Na2HfWO6 in #148 by PET-OMAD-S (machine-learned potential) => cell volume per atom 12.0 Å3/atom
NaAlAsH in #186 by r2SCAN => cell volume per atom 18.6 Å3/atom